Computed values

Formula; Space group; System; Method; EA [eV]
Br4CsSTa; C2; (100)-oriented surface, 11.3 Å film; r2SCAN; 4.5